Simulation summary

Formula & Case & Theory & Remark & Result \\
\hline
ferroelectric t-PbTiO$_{3}$(001) (P4mm) between (001)-oriented iridium plates with no voltage across them & 16 cation planes thick, ending in TiO2 below and PbO above, fcc Ir strained to fit the film, abrupt single-domain model, polarized away from the top interface, planes counted from the interface that the polarization points away from & r2SCAN+rVV10 & not checked against measurements & Bader charge averaged over the cations in cation plane 7 1.43 e; Bader charge averaged over the cations in cation plane 8 2.30 e; Bader charge averaged over the cations in cation plane 9 1.43 e; Bader charge averaged over the cations in cation plane 10 2.30 e; Bader charge averaged over the cations in cation plane 11 1.43 e; Bader charge averaged over the cations in cation plane 12 2.30 e \\
Nb(110)/wz-GaN(0001)/Nb(110) heterostructure under short-circuit conditions & 8 cation planes thick, bcc Nb strained to fit the film, single domain, planes counted from the interface that the polarization points away from & r2SCAN+rVV10 & not checked against measurements; an electrode reconstructed; an interface reacted & Bader charge averaged over the cations in cation plane 7 1.38 e; Bader charge averaged over the cations in cation plane 8 0.20 e \\